Computed values

* Pb3 S1 Se4 Sn2(100) surface (space group #139), 4.2 Å film: HSEsol electron affinity χ 3.26 eV
* copper germanium sulfide(100) surface (space group #36), 11.0 Å film: HSE06 hybrid DFT electron affinity χ 3.75 eV
* SrB2C2 (space group P4/mbm), (100) surface, 10.8 Å film: HSE06 hybrid DFT electron affinity χ 3.58 eV
* Hg2SeTe (space group I-42d), (110) surface, 4.5 Å film: DFT-LDA electron affinity χ 4.30 eV
* monoclinic double perovskite Sr₂ScNbO₆(010) surface, 5.7 Å film: HSE06 hybrid DFT electron affinity χ 1.29 eV
* Ag1 B1 Se2 (space group #2), ultrathin sheet, 2 layers: HSE06+D3 electron affinity χ 3.79 eV
* calcium zirconium oxide(010) surface (space group #63), 15.5 Å film: HISS electron affinity χ 1.07 eV
* Ge2 I6 Sr1, ultrathin sheet: HSE06 hybrid DFT electron affinity χ 3.42 eV